## tetragonal TiTaVRh (P4mm)
DFT-r2SCAN results
normalized volume derivative of the magnetic moment, (V/M)(dM/dV): 5.94
bulk modulus: 184 GPa